formula & symmetry & theory & remark & result \\
\hline
AgCu2PSe4 & P-42m & MACE-MPA-0 (machine-learned potential) & without LO-TO splitting & maximum zone-center phonon frequency (no LO-TO splitting) 368 1/cm \\
Al1 Ge1 Mn2 & P4/mmm & DFT (PBEsol) & - & net spin moment 0.63 μB per atom \\
Al5InNP3As2 & Pm & GFN1-xTB (tight binding) & - & atomic volume 20.6 A^3/atom \\
Al1 Cd2 Mg1 Sc8 Zn4 & P2/m & DFT (r2SCAN) & - & DOS within ~0.4 eV of E$_F$ 0.733 states/eV per atom \\